DFT results

According to ωB97X-D3(BJ), the TS of the MoF₄ + HF abstraction channel in the gas-phase reaction of H atoms with MoF₅ (S = 1 pathway) has an imaginary frequency magnitude of 710 cm-1, a length of the extra molybdenum-hydrogen bond connecting the two reaction partners of 2.03 Å, a Mo-H MBO (additional reactant–reactant bond) of 0.42, a Hirshfeld charge of the first reactant fragment of -0.11 e and a total spin population on the atoms of the first reactant of 1.46.
According to ωB97X-D3(BJ), the transition state of the gas-phase oxidative addition Rh(acac)(cod) + Si2H6 → Rh(SiH3)2(acac)(cod) (singlet path; acac: acetylacetonate, cod: 1,5-cyclooctadiene) has an imaginary frequency magnitude of 134 cm-1 and a Hirshfeld charge of the first reactant fragment of 0.13 e.
According to ωB97X-D3(BJ), the first-order saddle point on the gas-phase protolysis pathway from Ir(CH₂CHCH₂)(CO)₃ + N₂H₄ to Ir(NH₂NH)(CO)₃ + CH₃CHCH₂ (singlet pathway) has an imaginary frequency magnitude of 1356 cm-1 and a Hirshfeld charge of the first reactant fragment of -0.05 e.
At the ωB97X-D3(BJ) level, the transition state of the gas-phase ligand exchange Pt(acac)2 + Si2H6 → PtH(acac) + CH3C(O)CHC(CH3)OSiH2SiH3 (singlet path, step 2 of 2; acac: acetylacetonate) shows an imaginary frequency magnitude of 104 cm-1, a length of the extra platinum-silicon bond connecting the two reaction partners of 2.36 Å, a Pt-Si MBO (additional reactant–reactant bond) of 0.80 and a Hirshfeld charge of the first reactant fragment of 0.14 e.
At the ωB97X-D3(BJ) level, the transition state of the gas-phase reaction Hf(CH3O)3Cp + Si(NH2)4 → Hf(NHSi(NH2)3)(CH3O)3 + CpH (singlet path; second reactant: a molecular model of an amino group; surface modeled: silicon nitride) (remark: another of the model's groups binds in the highest saddle, which may lie too low) shows an imaginary frequency magnitude of 1155 cm-1, a length of the extra hafnium-nitrogen bond connecting the two reaction partners of 2.42 Å, a Hf-N MBO (additional reactant–reactant bond) of 0.37 and a Hirshfeld charge of the first reactant fragment of -0.13 e.
At the ωB97X-D3(BJ) level, the transition state of the gas-phase abstraction SiH3N(CH3)2 + H → SiH2N(CH3)2 + H2 (doublet path) shows an imaginary frequency magnitude of 804 cm-1, a Hirshfeld charge of the first reactant fragment of 0.05 e and a total spin population on the atoms of the first reactant of 0.34.
According to ωB97X-D3(BJ), the gas-phase TS for HfCl₄ + Si(OH)(OSiH₃)₃ → Hf(OSi(OSiH₃)₃)Cl₃ + HCl (singlet path; second reactant: a molecular model of a lone silanol; surface modeled: silica) (remark: another of the model's groups binds in the highest saddle, which may lie too low) has an imaginary frequency magnitude of 475 cm-1, a length of the extra hafnium-oxygen bond connecting the two reaction partners of 2.32 Å, a Hf-O MBO (additional reactant–reactant bond) of 0.30 and a Hirshfeld charge of the first reactant fragment of 0.00 e.
According to ωB97X-D3(BJ), the transition state of the gas-phase reaction HCl + Si(OH)3(Si(OH)3) → SiH(OH)3 + SiCl(OH)3 (singlet path; second reactant: a molecular model of an oxygen vacancy, which is an Si-Si bond; surface modeled: silica) has an imaginary frequency magnitude of 906 cm-1, a length of the extra hydrogen-silicon bond connecting the two reaction partners of 1.78 Å, a H-Si MBO (additional reactant–reactant bond) of 0.28 and a Hirshfeld charge of the first reactant fragment of -0.26 e.
At the ωB97X-D3(BJ) level, TS(MoO₂Cl₂ + HCHO → Mo(HCOO)(OH)Cl₂, gas-phase addition) (triplet pathway, step 2 of 2) shows an imaginary frequency magnitude of 2122 cm-1, a Hirshfeld charge of the first reactant fragment of -0.10 e and a total spin population on the atoms of the first reactant of 1.27.
At the ωB97X-D3(BJ) level, the transition state for the insertion reaction TiI₄ + SiF₂ → Ti(SiF₂I)I₃ in the gas phase (singlet pathway) shows an imaginary frequency magnitude of 34 cm-1 and a Hirshfeld charge of the first reactant fragment of 0.13 e.
At the ωB97X-D3(BJ) level, the gas-phase abstraction TS connecting the reactants AlCl₃ + CH₃ to the products AlCl₂ + CH₃Cl (reaction path with spin multiplicity 2) shows an imaginary frequency magnitude of 564 cm-1, a length of the extra aluminum-carbon bond connecting the two reaction partners of 3.93 Å, an Al-C MBO (additional reactant–reactant bond) of 0.18, a Hirshfeld charge of the first reactant fragment of -0.11 e and a total spin population on the atoms of the first reactant of 0.63.
According to ωB97X-D3(BJ), the transition state of the gas-phase reaction RuO4 + Si(OOH)(OSiH3)3 → RuO3(OOSi(OSiH3)3)(OH) (singlet path; second reactant: a molecular model of a hydroperoxide; surface modeled: silica) has an imaginary frequency magnitude of 990 cm-1 and a Hirshfeld charge of the first reactant fragment of 0.14 e.